- As3 In4 Sb1 (P-43m): GFN1-xTB (tight binding) volume 29.7 Å³ per atom
- Ga1 In1 Se2 (R3m), +2% biaxial strain in the (0001) plane: PET-OMat-S+D3(BJ) (machine-learned potential) volume 27.5 Å³ per atom
- B8 barium oxide, -2.4% uniaxial strain along [1-100]: vdW-DF volume 21.5 Å³ per atom
- Mg2 N2 Sr1 (P4mm), -1.5% uniaxial strain along [100]: GGA-PBEsol volume 16.0 Å³ per atom